First-principles data

With DFT (r2SCAN), we obtain for BaBPO5 (space group P3121) a hole mass (in the ab plane) of 5.4 m_e and a hole mass (along c) of 0.98 m_e.
Calculations on ZnGa3Al4 (space group Imm2) with DFT (r2SCAN) yield a colour CIELAB (L*) of 95, a colour CIELAB (a*) of 0.00, a colour CIELAB (b*) of 0.00 and a colour CIELAB (C*) of 0.00.
With DFT (r2SCAN), we obtain for Sc6Mg2O (space group Fm-3m, cubic) a field gradient Vzz (Sc) of -0.95 ×10²¹ V/m², a field gradient's asymmetry (Sc) of 0.00, a quadrupole coupling size (Sc) of 5.06 MHz, a highest NQR line (Sc) of 1.08 MHz, a field gradient Vzz (Mg) of 0.00 ×10²¹ V/m² and a field gradient Vzz (O) of 0.00 ×10²¹ V/m².
Calculations on LiPdRhO4 (space group Imma) with hybrid DFT (HSE06) yield a calculated least direct gap of 1.59 eV and a calculated band gap with spin-orbit coupling of 1.58 eV.
Calculations on Rb8Tl11 (space group R-3c, rhombohedral) with DFT (r2SCAN) yield a mean Bader basin volume (Rb) of 37.2 Å³ and a mean Bader basin volume (Tl) of 47.4 Å³.
Calculations on MnAt2 (space group P-3m1, trigonal) with r²SCAN+rVV10 shifted to the HSE06 gap yield an onset of direct absorption at 1 per μm of 3.25 eV, a calculated onset above band gap of 0.31 eV, an onset of direct absorption at 10 per μm of 3.60 eV, a direct absorption at 589 nm of 0.00 per μm and an efficiency of an ideal solar cell 0.5 μm thick by direct absorption of 2.3 %.
With DFT (r2SCAN), we obtain for ZrTaSb (space group I4/mmm, tetragonal) a quadrupole coupling size (Ta) of 1956 MHz, a highest NQR line (Ta) of 417 MHz, a field gradient Vzz (Sb) of 0.07 ×10²¹ V/m², a field gradient's asymmetry (Sb) of 0.00, a quadrupole coupling size (Sb) of 0.958 MHz and a highest NQR line (Sb) of 0.287 MHz.
Calculations on MgRh6Zn5 (space group Immm, orthorhombic) with DFT (r2SCAN) yield a field gradient Vzz (Mg) of 0.05 ×10²¹ V/m², a field gradient's asymmetry (Mg) of 0.84, a quadrupole coupling size (Mg) of 0.251 MHz and a highest NQR line (Mg) of 0.068 MHz.
Calculations on ZrTi4Te8 (space group R-3m, rhombohedral) with r²SCAN+rVV10 (remark: metallic, and in good metals electrons carry most of the heat) yield a bulk over shear modulus of 1.47, a longitudinal sound speed of 3.88 km/s, a transverse sound speed of 2.32 km/s, a mean sound speed of 2.57 km/s, a Debye temperature of 254 K and a minimum lattice thermal conductivity of 0.53 W/(m K).
Calculations on Er2Ni2Pb (space group Cmmm) with DFT (r2SCAN) yield a unscreened plasma energy of free electrons of 4.77 eV, a least unscreened plasma energy over polarisations of 2.70 eV, a lowest plasmon of 13.96 eV, a plasmonic quality −ε1/ε2 at 633 nm of 0.14, a sunlight absorbed by an opaque piece of 41 % and a daylight through a 10 nm film of 30 %.
Calculations on Ni2CoTi3(PO4)6 (space group P1, triclinic) with r²SCAN+U yield a mean Bader charge (Ni) of 1.47 e, a mean Bader charge (Co) of 1.53 e, a mean Bader charge (Ti) of 2.48 e, a mean Bader charge (P) of 3.90 e and a mean Bader charge (O) of -1.47 e.
With DFT (r2SCAN), we obtain for Co3Ir2 (space group C2/m, monoclinic) a site moments (Ir) of 0.59 μB.
Calculations on Ta5Zn (space group Cmmm, orthorhombic) with DFT (r2SCAN) yield a resistivity times mean free path along worst axis of 14.6 ×10⁻¹⁶ Ω m².
With DFT (r2SCAN), we obtain for ScCuSn2 (space group Cmcm, orthorhombic) a density of 6.69 g/cm³.
With hybrid DFT (HSE06), we obtain for KBaCrO4 (space group Pnma, orthorhombic) a calculated least direct gap of 2.13 eV.
With r²SCAN+SOC, we obtain for LaNCl3 (space group P-1, triclinic) a valence spin splitting of 0.00 meV, a valence spin splitting coefficient α of 0.00 eV Å, a conduction spin splitting of 0.00 meV and a conduction spin splitting coefficient α of 0.00 eV Å.
With DFT (r2SCAN), we obtain for BaPdGe2 (space group Cmcm, orthorhombic) a resistivity times mean free path along worst axis of 40.7 ×10⁻¹⁶ Ω m².
With r²SCAN shifted to the HSE06 gap, we obtain for SrPaNb2O8 (space group I-4, tetragonal) a refractive index at 589 nm (across c) of 2.19 and a refractive index at 589 nm (along c) of 2.15.
Calculations on Ta4NbMo (space group C2/m) with DFT (r2SCAN) yield a wavelength (dip in reflectance) of 520 nm and a reflectance (dip in reflectance) of 48 %.
With DFT (r2SCAN), we obtain for AlSbO4 (space group Cmmm, orthorhombic) a mean Bader basin volume (Al) of 3.3 Å³, a mean Bader basin volume (Sb) of 8.7 Å³ and a mean Bader basin volume (O) of 12.3 Å³.
Calculations on AgScUSe4 (space group Imma, orthorhombic) with r²SCAN+rVV10 yield a net magnetic moment of 0.0 μB/atom.
With DFT (r2SCAN), we obtain for LaIr3Ge2 (space group P6/mmm, hexagonal) an absorption of a small sphere in water (400 to 700 nm) of 19 μm²/μm³ and an absorption of a small sphere in water (700 to 1350 nm) of 2.5 μm²/μm³.
Calculations on Ca2B8O15 (space group P-1, triclinic) with r²SCAN shifted to the HSE06 gap yield a refractive index at 589 nm (at 21° from c) of 1.58, a refractive index at 589 nm (at 20° from b) of 1.61 and a refractive index at 589 nm (at 36° from a) of 1.72.
With DFT (r2SCAN), we obtain for Sr2Rh2ZnIn (space group Ibam) a formation energy of -0.4 eV/atom.
Calculations on alpha-ThSi2-type LaSi2 (space group I4_1/amd, tetragonal) with DFT (r2SCAN) yield a volume of 22 Å³/atom.
With r²SCAN+U, we obtain for ZnNi4O5 (space group Immm, orthorhombic) a net magnetic moment of 0.0 μB/atom.
With DFT (r2SCAN), we obtain for BaRh2B2 (space group I4/mmm) a bulk modulus of 98 GPa.
Calculations on Pd2PtBi6 (space group P-31m, trigonal) with r²SCAN+rVV10 yield a permittivity at 633 nm (ε1) of -15 and a permittivity at 633 nm (ε2) of 25.
Calculations on TlMnRuO6 (space group P312, trigonal) with DFT (r2SCAN) yield a mean electron effective mass of 1.30 m_e.
With r²SCAN+SOC, we obtain for wurtzite MgO a r2SCAN gap with the coupling of 4.22 eV. Experiment gives MgO (Fm-3m) a band gap of 7.7 eV (approximate).
With DFT (r2SCAN), we obtain for Rb4CePa3O12 (space group Im-3m, cubic) a colour CIELAB (L*) of 40, a colour CIELAB (a*) of 0.00, a colour CIELAB (b*) of -12 and a colour CIELAB (C*) of 12.
With DFT (r2SCAN), we obtain for Ba5Mg4In4 (space group I4/m, tetragonal) a formation energy of -0.4 eV/atom.